Relaxed structures from a DFT study of these cases:
- MoCl5 adsorbed on a full inhibitor layer of (dimethylamino)trimethylsilane (bound by SiMe3(NMe2) → SiC5H14N* + ½ H2; 0.9 per nm²) on bare NiSi(010), in the setting Pnma, whose b is the shortest axis
- the reaction MoCl5 → MoCl4* + Cl* at a full inhibitor layer of (dimethylamino)trimethylsilane (bound by SiMe3(NMe2) → SiC5H14N* + ½ H2; 0.9 per nm²) on bare NiSi(010), in the setting Pnma, whose b is the shortest axis

They can include metastable forms and reference structures, such as a clean host or a free molecule. Learned potentials proposed many of the starting structures, and made any amorphous part.

A slab (C5Cl5H14MoNNi40Si41, net moment 1.9 μB), relaxed in r2SCAN+rVV10 with the first 32 atoms held:
107
Lattice="10.1792 0 0 0 11.0949 0 0 0 25" pbc="T T F"
Si 4.181 0.468 6
Si 9.271 0.468 6
Si 1.636 2.305 6
Si 6.726 2.305 6
Ni 5.048 3.819 6
Ni 10.138 3.819 6
Ni 2.503 4.502 6
Ni 7.593 4.502 6
Si 4.181 6.016 6
Si 9.271 6.016 6
Si 1.636 7.853 6
Si 6.726 7.853 6
Ni 5.048 9.367 6
Ni 10.138 9.367 6
Ni 2.503 10.049 6
Ni 7.593 10.049 6
Ni 2.586 1.045 7.674
Ni 7.676 1.045 7.674
Ni 0.041 1.728 7.674
Ni 5.131 1.728 7.674
Si 3.453 3.242 7.674
Si 8.543 3.242 7.674
Si 0.908 5.079 7.674
Si 5.998 5.079 7.674
Ni 2.586 6.593 7.674
Ni 7.676 6.593 7.674
Ni 0.041 7.276 7.674
Ni 5.131 7.276 7.674
Si 3.453 8.79 7.674
Si 8.543 8.79 7.674
Si 0.908 10.626 7.674
Si 5.998 10.626 7.674
Si 4.142 0.367 9.253
Si 9.28 0.423 9.301
Si 1.622 2.344 9.288
Si 6.776 2.388 9.279
Ni 10.122 3.84 9.317
Ni 7.585 4.548 9.339
Ni 5.056 9.314 9.35
Ni 7.594 10.026 9.347
Ni 5.042 3.871 9.361
Ni 2.483 4.541 9.381
Si 9.257 6.043 9.358
Si 4.173 6.069 9.393
Si 1.607 7.801 9.382
Si 6.732 7.828 9.362
Ni 10.108 9.339 9.366
Ni 2.459 9.997 9.374
Ni 5.132 1.731 10.712
Ni 2.572 1.058 10.924
Ni 7.695 1.082 10.929
Ni 0.063 1.732 10.935
Si 3.423 3.167 10.922
Si 8.576 3.252 10.995
Si 3.527 8.737 11.003
Si 6.064 10.658 10.956
Si 0.862 5.038 11.082
Si 6.034 5.1 11.053
Ni 2.572 6.578 11.149
Ni 7.655 6.649 11.087
Ni 10.145 7.278 11.075
Si 0.844 10.627 11.053
Ni 5.154 7.222 11.204
Si 8.512 8.874 11.179
Ni 4.966 3.733 12.416
Si 1.592 8.151 12.381
Ni 2.572 10.146 12.388
Si 4.327 0.535 12.491
Si 9.238 0.549 12.52
Si 6.577 2.214 12.517
Ni 2.471 4.374 12.484
Ni 5.04 9.471 12.476
Si 1.636 2.293 12.612
Ni 7.499 4.355 12.565
Si 9.214 5.824 12.563
Ni 10.057 3.748 12.703
Ni 7.483 10.167 12.708
Si 4.163 5.85 12.764
Si 6.708 7.957 12.788
Ni 10.048 9.496 12.823
Cl 1.733 1.124 14.546
H 4.079 8.431 14.518
C 6.972 7.407 14.584
H 2.495 7.627 14.569
Cl 9.184 2.842 14.663
N 4.147 6.305 14.706
H 7.972 6.969 14.687
Mo 9.514 0.29 14.913
H 6.329 3.946 14.926
H 2.28 5.302 14.92
C 3.508 7.62 14.981
Cl 7.168 10.865 15.013
H 7.014 8.351 15.141
Cl 10.117 9.08 15.115
H 3.704 4.272 15.182
C 3.286 5.261 15.352
Si 5.822 6.321 15.554
C 6.355 4.572 15.819
H 3.43 7.786 16.056
H 7.389 4.572 16.177
H 3.216 5.459 16.424
H 5.746 4.091 16.588
Cl 9.749 0.931 17.164
C 5.575 7.101 17.23
H 5.391 8.175 17.189
H 4.794 6.63 17.83
H 6.517 6.96 17.77
